Formula	Space group	System	Functional	Remark	Result
tribarium silicate	I4/mcm	cesium substitutional on barium (Cs_Ba) (8-fold site), site fraction 1/12	r2SCAN+D3(BJ)	doubtful: the moment doesn't fit the electron count, so bands are partly filled on this k-mesh	net spin moment of the cell 0.826 μB; largest spin moment on one atom 0.314 μB
KScTi2O6	C2/c	Ca substituting for Sc, 1 in 4	r2SCAN0	-	calculated gap between filled and empty levels 3.040 eV; net spin moment of the cell 1 μB; largest spin moment on one atom 0.488 μB
CsHg2InSe4	I222	Au substituting for Hg, 1 in 8	DFT (PBEsol)	-	net spin moment of the cell 0.998 μB; largest spin moment on one atom 0.172 μB
KLiBr2	Cmcm	(010) surface, 7.2 Å film	HSE06 hybrid DFT	-	electron affinity 2.34 eV
Ti3Nb2Ru5	P4/mmm	(110) surface, 8.7 Å film	PET-OMat-S (machine-learned potential)	-	surface energy 2.29 J/m²
Fe₂AlGe	Fm-3m	cobalt substitutional on iron (Co_Fe), site fraction 1/16	DFT (PBEsol)	-	substitution energy -0.40 eV
Mn₂Co₅Ni	I4/mmm	-	r2SCAN meta-GGA	-	lattice constant a 4.955 Å; lattice constant c 7.539 Å
Zn₂ZrTi₂SnO₁₀	Cm	-	r2SCAN meta-GGA	-	volume 12.4 Å³ per atom
SnGe	P-6m2	neutral Sn vacancy (site 2 of 3), 36-atom cell	r2SCAN meta-GGA	doubtful: a label or description may not fit the structure that was computed	mean outward shift of the defect site's first shell of neighbours -0.753 Å; largest shift of a host atom 2.435 Å
Cd₅S₃SeTe	Imm2	-	HISS	-	calculated smallest direct gap 1.729 eV
Cs2BaI4	C2/m	(100) surface, 13.4 Å film	r2SCAN meta-GGA	-	ionization potential 5.82 eV
RhIr2Te6	C2/m	-	r2SCAN meta-GGA	-	lattice constant a 20.03 Å; lattice constant b 4.026 Å; lattice constant c 5.413 Å